compound & space group & functional & result \\
\hline
AgFeHf$_2$ & P4/mmm, No. 123 & r2SCAN & ε$_2$^inter(3 eV) 12; ε$_2$^inter(5 eV) 9.3 \\
YMg8Ni4 & I4/mmm & r2SCAN & ε$_2$^inter(3 eV) 9.5; ε$_2$^inter(5 eV) 4.3 \\
Ti$_2$Zr$_2$Y & P4/mbm, No. 127 & r2SCAN & ε$_2$^inter(3 eV) 15; ε$_2$^inter(5 eV) 6.9 \\
MgAuZn4 & Cmcm & r2SCAN & ε$_2$^inter(0.5 eV) 140; ε$_2$^inter(0.75 eV) 82; ε$_2$^inter(1 eV) 51; ε$_2$^inter(1.25 eV) 34; ε$_2$^inter(1.5 eV) 28; ε$_2$^inter(2 eV) 21 \\
Pd$_3$ZrSr$_2$As$_4$ & P-4m2, No. 115 & r2SCAN & ε$_2$^inter(0.5 eV) 24; ε$_2$^inter(0.75 eV) 16; ε$_2$^inter(1 eV) 9.9; ε$_2$^inter(1.25 eV) 10; ε$_2$^inter(1.5 eV) 9.1; ε$_2$^inter(2 eV) 11 \\
NiSc$_2$ & Pnma, No. 62 & r2SCAN & ε$_2$^inter(3 eV) 13; ε$_2$^inter(5 eV) 6.2 \\
K2Ag2Te3 & Cmcm & r2SCAN+rVV10 & ε$_2$^inter(3 eV) 3.3; ε$_2$^inter(5 eV) 7.4 \\
Ga$_5$Au & C2/m, No. 12 & r2SCAN & ε$_2$^inter(0.5 eV) 164; ε$_2$^inter(0.75 eV) 118; ε$_2$^inter(1 eV) 77; ε$_2$^inter(1.25 eV) 63; ε$_2$^inter(1.5 eV) 51; ε$_2$^inter(2 eV) 36 \\
Pd3B & Pnma & r2SCAN & ε$_2$^inter(0.5 eV) 73; ε$_2$^inter(0.75 eV) 55; ε$_2$^inter(1 eV) 40; ε$_2$^inter(1.25 eV) 32; ε$_2$^inter(1.5 eV) 29; ε$_2$^inter(2 eV) 18 \\
Au$_5$Ag$_7$ & C2/m, No. 12 & r2SCAN & ε$_2$^inter(3 eV) 4.8; ε$_2$^inter(5 eV) 3.9 \\
Fe$_2$ZrSiP & I4mm, No. 107 & r2SCAN & ε$_2$^inter(3 eV) 14; ε$_2$^inter(5 eV) 9.2 \\
Cu$_7$Sc$_2$ & R-3m, No. 166 & r2SCAN & ε$_2$^inter(0.5 eV) 106; ε$_2$^inter(0.75 eV) 46; ε$_2$^inter(1 eV) 30; ε$_2$^inter(1.25 eV) 22; ε$_2$^inter(1.5 eV) 14; ε$_2$^inter(2 eV) 11 \\
YSc2ZrO & P4/mmm & r2SCAN & ε$_2$^inter(3 eV) 11; ε$_2$^inter(5 eV) 6.4 \\
TbAuIn & P-62m & r2SCAN & ε$_2$^inter(0.5 eV) 11; ε$_2$^inter(0.75 eV) 10; ε$_2$^inter(1 eV) 34; ε$_2$^inter(1.25 eV) 44; ε$_2$^inter(1.5 eV) 36; ε$_2$^inter(2 eV) 22 \\
AlPt$_6$La$_2$ & P-3m1, No. 164 & r2SCAN & ε$_2$^inter(3 eV) 16; ε$_2$^inter(5 eV) 8.5 \\
SnRhHo & P-62m, No. 189 & r2SCAN & ε$_2$^inter(3 eV) 16; ε$_2$^inter(5 eV) 9.4 \\
In$_3$NiCa$_3$Si$_2$ & P-62m, No. 189 & r2SCAN & ε$_2$^inter(0.5 eV) 13; ε$_2$^inter(0.75 eV) 16; ε$_2$^inter(1 eV) 24; ε$_2$^inter(1.25 eV) 30; ε$_2$^inter(1.5 eV) 28; ε$_2$^inter(2 eV) 26 \\
Al$_3$Zn$_5$Dy & I4/mmm, No. 139 & r2SCAN & ε$_2$^inter(3 eV) 19; ε$_2$^inter(5 eV) 5.2 \\
Sn$_2$InY$_2$ & P4/mbm, No. 127 & r2SCAN & ε$_2$^inter(0.5 eV) 39; ε$_2$^inter(0.75 eV) 43; ε$_2$^inter(1 eV) 32; ε$_2$^inter(1.25 eV) 25; ε$_2$^inter(1.5 eV) 29; ε$_2$^inter(2 eV) 20 \\
La2YAl2 & Immm & r2SCAN & ε$_2$^inter(0.5 eV) 54; ε$_2$^inter(0.75 eV) 44; ε$_2$^inter(1 eV) 38; ε$_2$^inter(1.25 eV) 27; ε$_2$^inter(1.5 eV) 24; ε$_2$^inter(2 eV) 20 \\
Eu$_3$O$_5$H$_4$ & P-3m1, No. 164 & r2SCAN+rVV10 & ε$_2$^inter(3 eV) 1.9; ε$_2$^inter(5 eV) 0.70 \\
BaRh4P2 & P42/mnm & r2SCAN & ε$_2$^inter(0.5 eV) 50; ε$_2$^inter(0.75 eV) 33; ε$_2$^inter(1 eV) 30; ε$_2$^inter(1.25 eV) 36; ε$_2$^inter(1.5 eV) 35; ε$_2$^inter(2 eV) 23 \\
Mg4TiTa3N8 & R-3m & r2SCAN & ε$_2$^inter(0.5 eV) 2.4; ε$_2$^inter(0.75 eV) 0.77; ε$_2$^inter(1 eV) 0.47; ε$_2$^inter(1.25 eV) 0.36; ε$_2$^inter(1.5 eV) 0.39; ε$_2$^inter(2 eV) 0.20 \\
MnCo$_2$Si & P4/mmm, No. 123 & r2SCAN & ε$_2$^inter(0.5 eV) 28; ε$_2$^inter(0.75 eV) 26; ε$_2$^inter(1 eV) 24; ε$_2$^inter(1.25 eV) 18; ε$_2$^inter(1.5 eV) 14; ε$_2$^inter(2 eV) 15 \\